{"compound": "GeSe", "system": "sheet", "method": "DFT (PBE)", "electron affinity [eV]": 3.33}
{"compound": "ordered W0.75Mo0.25Se2", "system": "sheet, lattice parameters set to W3MoS8 values", "method": "HSE06@PBE", "electron affinity [eV]": 3.29}
{"compound": "ordered W0.5Mo0.5Te2", "system": "sheet, both in-plane lattice constants changed by +1%", "method": "r2SCAN meta-GGA", "electron affinity [eV]": 3.78}
{"compound": "SnPtS2Se2", "system": "sheet", "method": "r2SCAN meta-GGA", "remark": "doubtful", "electron affinity [eV]": 4.62}
{"compound": "CrCl3", "system": "sheet", "method": "HSE06 hybrid DFT", "electron affinity [eV]": 4.27}
{"compound": "Sc2BiSbSe4Te2", "system": "sheet", "method": "HSE06 hybrid DFT", "remark": "doubtful", "electron affinity [eV]": 3.02}
{"compound": "GeSb2S4", "system": "sheet", "method": "HSEsol", "remark": "doubtful", "electron affinity [eV]": 5.02}
{"compound": "WSeTe", "system": "sheet, +2% biaxial strain in its plane", "method": "MS2", "remark": "doubtful", "electron affinity [eV]": 3.56}
{"compound": "BN", "system": "sheet", "method": "DFT (PBE)", "electron affinity [eV]": 1.25}
{"compound": "PtS2", "system": "sheet", "method": "HSE06@PBE", "electron affinity [eV]": 4.32}
{"compound": "TiSnS4", "system": "sheet, both in-plane lattice constants changed by -1%", "method": "DFT (PBE)", "electron affinity [eV]": 6.29}
{"compound": "HfSSe", "system": "sheet", "method": "HSE06 hybrid DFT", "electron affinity [eV]": 4.93}
{"compound": "GeBiInSe4", "system": "sheet", "method": "HSEsol", "remark": "doubtful", "electron affinity [eV]": 5.51}
{"compound": "In4TeSeS2", "system": "sheet", "method": "PBE+D3(BJ)", "remark": "doubtful", "electron affinity [eV]": 4.18}
{"compound": "HfZrSe4", "system": "sheet, +2% uniaxial strain along a shortest lattice vector", "method": "DFT-LDA", "electron affinity [eV]": 5.35}
{"compound": "ZnCl2", "system": "sheet, -2% biaxial strain in its plane", "method": "AM05", "electron affinity [eV]": 3.00}
{"compound": "ZrSe2", "system": "sheet, uniaxially strained by +1.2% along a shortest lattice vector", "method": "DFT (PBE)", "electron affinity [eV]": 5.12}
{"compound": "LaLuGeI2", "system": "sheet", "method": "DFT (PBE)", "remark": "doubtful", "electron affinity [eV]": 4.26}
{"compound": "Bi2Sb2SeTe5", "system": "sheet", "method": "DFT (PBEsol)", "remark": "doubtful", "electron affinity [eV]": 4.52}
{"compound": "SbAsN2", "system": "sheet, +2.25% biaxial strain in its plane", "method": "LAK", "electron affinity [eV]": 2.83}
{"compound": "ordered WSe1.5Te0.5", "system": "sheet", "method": "PBE0@PBE", "remark": "doubtful", "electron affinity [eV]": 3.20}
{"compound": "SnS", "system": "sheet", "method": "r2SCAN meta-GGA", "remark": "doubtful: it relaxed to a cell whose proportions differ from the given one's by over 8%", "electron affinity [eV]": 3.10}
{"compound": "Pt3SSe5", "system": "sheet, lattice parameters set to Sn3SSe5 values", "method": "DFT (PBE)", "remark": "doubtful", "electron affinity [eV]": 4.66}
{"compound": "Ti2N2FBr", "system": "sheet, both in-plane lattice constants changed by +1%", "method": "HSE06 hybrid DFT", "remark": "doubtful", "electron affinity [eV]": 5.59}
{"compound": "SnCdO2", "system": "sheet", "method": "DFT (PBE)", "remark": "doubtful", "electron affinity [eV]": 2.01}
{"compound": "GeSb2Se2Te2", "system": "sheet", "method": "DFT-LDA", "remark": "doubtful", "electron affinity [eV]": 5.63}
{"compound": "NbReS4", "system": "sheet", "method": "DFT (PBE)", "electron affinity [eV]": 4.48}
{"compound": "PtTe2", "system": "sheet", "method": "DFT-LDA", "electron affinity [eV]": 4.27}
{"compound": "W2ZrS3Se3", "system": "sheet", "method": "DFT (PBEsol)", "remark": "doubtful", "electron affinity [eV]": 5.35}
{"compound": "HfS2", "system": "sheet", "method": "DFT (PBE)", "electron affinity [eV]": 5.11}
{"compound": "ordered Hf0.5Ti0.5O3", "system": "sheet", "method": "DFT (PBE)", "remark": "doubtful", "electron affinity [eV]": 5.95}
{"compound": "SnZnSSe", "system": "sheet, lattice parameters set to SnCdSSe values", "method": "HSE06 hybrid DFT", "remark": "doubtful", "electron affinity [eV]": 4.08}